DFT results

With DFT (r2SCAN), we obtain for MgPdAgZn (#216) a number of 4d electrons per palladium atom in filled states of 9.6, a palladium 4d band centre (filled states only, Fermi level at zero) of -3.10 eV, a number of 4d electrons per silver atom in filled states of 9.9, a silver 4d band centre (filled states only, Fermi level at zero) of -5.50 eV, a number of 3d electrons per zinc atom in filled states of 10 and a zinc 3d band centre (filled states only, Fermi level at zero) of -7.51 eV.
Calculations on Sr₄SbI₅ (#12) with r²SCAN+rVV10 yield a number of 5s electrons per antimony atom in filled states of 1.8, a centroid of the occupied Sb 5s PDOS (E_VBM = 0) of -7.69 eV, a number of 5p electrons per antimony atom in filled states of 5.1, a centroid of the occupied Sb 5p PDOS (E_VBM = 0) of -0.70 eV, a number of 5p electrons per iodine atom in filled states of 5.7 and a centroid of the occupied I 5p PDOS (E_VBM = 0) of -3.12 eV.
Calculations on C₅H₁₁Cl₂N₃ (#4) with r²SCAN+rVV10 yield a number of 2p electrons per carbon atom in filled states of 2.8, a centroid of the occupied C 2p PDOS (E_VBM = 0) of -5.08 eV, a number of 1s electrons per hydrogen atom in filled states of 0.6, a centroid of the occupied H 1s PDOS (E_VBM = 0) of -6.21 eV, a number of 2p electrons per nitrogen atom in filled states of 3.7 and a centroid of the occupied N 2p PDOS (E_VBM = 0) of -6.55 eV.
Calculations on Sr2Pt4AlGe3 (P-4m2) with DFT (r2SCAN) yield a number of 4p electrons per germanium atom in filled states of 3.0 and a germanium 4p band centre (filled states only, Fermi level at zero) of -3.70 eV.
With DFT (r2SCAN), we obtain for SrYSi₃ (#63) a number of 4d electrons per yttrium atom in filled states of 2.2, an yttrium 4d band centre (filled states only, Fermi level at zero) of -2.67 eV, a number of 3p electrons per silicon atom in filled states of 3.1 and a silicon 3p band centre (filled states only, Fermi level at zero) of -3.89 eV.
Calculations on La₂MgMoO₆ (#2) with r²SCAN+U yield a number of 5d electrons per lanthanum atom in filled states of 1.2, a centroid of the occupied La 5d PDOS (E_VBM = 0) of -3.94 eV, a number of 4f electrons per lanthanum atom in filled states of 0.2, a centroid of the occupied La 4f PDOS (E_VBM = 0) of -3.03 eV, a number of 4d electrons per molybdenum atom in filled states of 3.7 and a centroid of the occupied Mo 4d PDOS (E_VBM = 0) of -3.75 eV.
With r²SCAN+rVV10, we obtain for C₁₃H₉ClCu₂N₄ (#2) a number of 3d electrons per copper atom in filled states of 9.7, a centroid of the occupied Cu 3d PDOS (E_VBM = 0) of -0.93 eV, a number of 2p electrons per carbon atom in filled states of 2.5, a centroid of the occupied C 2p PDOS (E_VBM = 0) of -5.86 eV, a number of 2p electrons per nitrogen atom in filled states of 3.3 and a centroid of the occupied N 2p PDOS (E_VBM = 0) of -5.62 eV.
Calculations on LiCeGe₂ (#62) with DFT (r2SCAN) yield a number of 5d electrons per cerium atom in filled states of 2.2, a cerium 5d band centre (filled states only, Fermi level at zero) of -2.51 eV, a number of 4f electrons per cerium atom in filled states of 1.2, a cerium 4f band centre (filled states only, Fermi level at zero) of -0.46 eV, a number of 4s electrons per germanium atom in filled states of 1.4 and a germanium 4s band centre (filled states only, Fermi level at zero) of -8.72 eV.
With DFT (r2SCAN), we obtain for LaRhAuGe₂ (#129) a number of 5d electrons per gold atom in filled states of 9.6, a gold 5d band centre (filled states only, Fermi level at zero) of -4.85 eV, a number of 4s electrons per germanium atom in filled states of 1.4, a germanium 4s band centre (filled states only, Fermi level at zero) of -8.87 eV, a number of 4p electrons per germanium atom in filled states of 2.8 and a germanium 4p band centre (filled states only, Fermi level at zero) of -3.13 eV.
With DFT (r2SCAN), we obtain for ZnBe₃Se₄ (#215) a number of 3d electrons per zinc atom in filled states of 10, a centroid of the occupied Zn 3d PDOS (E_VBM = 0) of -6.35 eV, a number of 4p electrons per selenium atom in filled states of 4.6 and a centroid of the occupied Se 4p PDOS (E_VBM = 0) of -2.72 eV.
With r²SCAN+rVV10, we obtain for CsInP₂S₇ (#5) a number of 3p electrons per sulfur atom in filled states of 4.6 and a centroid of the occupied S 3p PDOS (E_VBM = 0) of -2.26 eV.
Calculations on TiVGaN (#164) with DFT (r2SCAN) yield a number of 4p electrons per gallium atom in filled states of 2.3, a gallium 4p band centre (filled states only, Fermi level at zero) of -3.36 eV, a number of 2p electrons per nitrogen atom in filled states of 4.1 and a nitrogen 2p band centre (filled states only, Fermi level at zero) of -6.15 eV.
With r²SCAN+U, we obtain for RbPb₂UBr₈ (#10) a number of 4p electrons per rubidium atom in filled states of 6.0, a centroid of the occupied Rb 4p PDOS (E_VBM = 0) of -11.00 eV, a number of 6s electrons per lead atom in filled states of 2.0, a centroid of the occupied Pb 6s PDOS (E_VBM = 0) of -8.24 eV, a number of 6p electrons per lead atom in filled states of 1.3 and a number of 6d electrons per uranium atom in filled states of 1.7.
With DFT (r2SCAN), we obtain for LaAuGe3 (I4mm) a number of 5d electrons per lanthanum atom in filled states of 2.0, a lanthanum 5d band centre (filled states only, Fermi level at zero) of -3.30 eV, a number of 4f electrons per lanthanum atom in filled states of 0.2, a lanthanum 4f band centre (filled states only, Fermi level at zero) of -1.66 eV, a number of 5d electrons per gold atom in filled states of 9.5 and a gold 5d band centre (filled states only, Fermi level at zero) of -5.77 eV.
With DFT (r2SCAN), we obtain for Ba₂Eu₂ZnPtO₈ (#62) a number of 3d electrons per zinc atom in filled states of 9.9, a centroid of the occupied Zn 3d PDOS (E_VBM = 0) of -5.42 eV, a number of 5d electrons per platinum atom in filled states of 7.6, a centroid of the occupied Pt 5d PDOS (E_VBM = 0) of -3.66 eV, a number of 2p electrons per oxygen atom in filled states of 5.0 and a centroid of the occupied O 2p PDOS (E_VBM = 0) of -2.62 eV.
With DFT (r2SCAN), we obtain for VPt₅P (#123) a number of 3d electrons per vanadium atom in filled states of 3.7, a vanadium 3d band centre (filled states only, Fermi level at zero) of -2.21 eV, a number of 5d electrons per platinum atom in filled states of 8.9, a platinum 5d band centre (filled states only, Fermi level at zero) of -4.05 eV, a number of 3p electrons per phosphorus atom in filled states of 3.5 and a phosphorus 3p band centre (filled states only, Fermi level at zero) of -6.64 eV.